Computed values

crystal	symmetry	system	functional	remark	result
amorphous oxide of Ga and Zn in the atomic ratio 1:5	-	Zn atom (neighbours O at 1.87, 1.90 and 2.17 Å; H at 1.62 Å; nearest metal Zn at 2.95 Å; 1.62 Å from the defect) at an O vacancy holding one H (charge +1; as H on metal; the missing O was bonded to 1 Ga and 2 Zn; nearest metals Zn at 1.7 Å, Zn at 1.8 Å, Ga at 2.9 Å, Zn at 3.0 Å and Zn at 3.5 Å)	LAK ΔSCF on r2SCAN geometries	not checked against measurements; a learned potential made the glass; without the cell's charged background, about 0.2 eV higher per unit of positive charge	core-level Zn 2p binding-energy shift (relative to its element's mean in the defect-free film) -0.12 eV
amorphous In-Ga-Zn oxide (In:Ga:Zn = 1:3:6)	-	nearest metal to an H on metal at interstitial H (charge -1)	HSE06 ΔSCF on r2SCAN geometries	not checked against measurements; a learned potential made the glass; without the cell's charged background, about 0.2 eV higher per unit of positive charge; some sites include a lasting rearrangement of the glass; most sites probably have a lower form	core-level Zn 2p binding-energy shift (relative to its element's mean in the defect-free film, mean over the 18 sites where it's bonded to 3 O and 1 H) 0.10 eV; core-level Zn 2p binding-energy shift (relative to its element's mean in the defect-free film, mean over the 5 sites where it's bonded to 4 O and 1 H) 0.04 eV
amorphous InGaZnO4	-	Zn atom (with a share of the trapped electrons; neighbours O at 2.08, 2.08, 2.08 and 2.30 Å; nearest metal Zn at 2.53 Å; 1.79 Å from the defect) at an O vacancy with one H 3.5 Å away (charge -1; as H on metal; the missing O was bonded to 3 In and 1 Zn; the metals nearest to the vacant site are Zn at 1.5 Å, Zn at 1.7 Å, Zn at 1.8 Å, Zn at 2.4 Å and Zn at 3.2 Å)	r2SCAN ΔSCF	not checked against measurements; a learned potential made the glass; metals trap two of the electrons, and in HSE06 such forms are almost never as stable as charge +1; includes a lasting rearrangement of the glass; without the cell's charged background, about 0.2 eV higher per unit of positive charge	core-level Zn 2p binding-energy shift (relative to its element's mean in the defect-free film) -0.03 eV
amorphous In-Ga-Zn oxide (In:Ga:Zn = 2:1:3)	-	Zn atom (neighbours O at 1.98, 2.16, 2.17, 2.25 and 2.37 Å; H at 1.74 Å; nearest metal Zn at 2.48 Å; 1.74 Å from the defect) at an O vacancy holding one H (charge +1; as H on metal; the missing O was bonded to 1 In, 1 Ga and 2 Zn; nearest metals Zn at 1.8 Å, Zn at 1.9 Å, In at 2.2 Å, Ga at 2.3 Å and Zn at 3.4 Å)	HSE06 ΔSCF on r2SCAN geometries	not checked against measurements; a learned potential made the glass; without the cell's charged background, about 0.2 eV higher per unit of positive charge	core-level Zn 2p binding-energy shift (relative to its element's mean in the defect-free film) 0.13 eV
amorphous In-Zn oxide (In:Zn = 1:5)	-	Zn atom (neighbours O at 1.87, 1.89 and 1.89 Å; nearest metal Zn at 2.86 Å; 2.53 Å from the defect) at an O vacancy (charge +2; the missing O was bonded to 1 In and 3 Zn; nearest metals Zn at 2.4 Å, Zn at 2.5 Å, Zn at 2.7 Å, Zn at 3.1 Å and In at 3.1 Å)	r2SCAN ΔSCF	not checked against measurements; a learned potential made the glass; includes a lasting rearrangement of the glass; without the cell's charged background, about 0.2 eV higher per unit of positive charge	core-level Zn 2p binding-energy shift (relative to its element's mean in the defect-free film) 0.87 eV
amorphous phase of In-Ga-Zn-O with 5:1:6 cation stoichiometry	-	Zn atom (with a share of the trapped electrons; neighbours O at 2.05, 2.13 and 2.17 Å; nearest metal Zn at 2.60 Å; 1.56 Å from the defect) at an O vacancy (charge 0; the missing O was bonded to 4 Zn; nearest metals Zn at 1.5 Å, Zn at 1.6 Å, Zn at 1.7 Å, Zn at 2.9 Å and Zn at 3.2 Å)	LAK ΔSCF on r2SCAN geometries	not checked against measurements; a learned potential made the glass	core-level Zn 2p binding-energy shift (relative to its element's mean in the defect-free film) 0.25 eV
zinc-blende ZnS	F-43m	vacancy of S, charge +2, atom: Zn with 3 S at 2.25 Å, 2.9 Å from the defect	r2SCAN ΔSCF	such values missed their lab check, which had only other elements	core-level Zn 2p binding-energy shift (relative to the perfect crystal) 1.37 eV; initial-state part of the Zn 2p shift (relative to the perfect crystal) 1.36 eV; final-state (screening) part of the Zn 2p shift (relative to the perfect crystal) 0.01 eV
amorphous oxide of In and Zn in the atomic ratio 1:2	-	Zn atom (neighbours O at 1.83, 1.88 and 1.99 Å; nearest metal Zn at 2.88 Å; 2.19 Å from the defect) at an O vacancy (charge +2; the missing O was bonded to 2 In and 1 Zn; nearest metals In at 2.1 Å, Zn at 2.2 Å, In at 2.3 Å, Zn at 2.6 Å and Zn at 3.2 Å)	HSE06 ΔSCF on r2SCAN geometries	not checked against measurements; a learned potential made the glass; without the cell's charged background, about 0.2 eV higher per unit of positive charge	core-level Zn 2p binding-energy shift (relative to its element's mean in the defect-free film) 1.11 eV